DFT results

Task: estimate the PBE result for GeSi3O8 in C2/m (-0.5% biaxial strain in the (001) plane).
Answer: average electron effective mass 0.44 m_0